formula	symmetry	case	theory	result
BAlSb2	R3m, no. 160	-	GGA-PBE	bulk modulus 62 GPa
O3-NaRhO2	-	+3% equibiaxial strain in (0001), other strain components zero	GGA-PBEsol	average nearest-neighbor distance 2.175 Å; smallest first-neighbour distance of sodium 2.441 Å; longest center-to-vertex distance in the Na coordination polyhedron 2.441 Å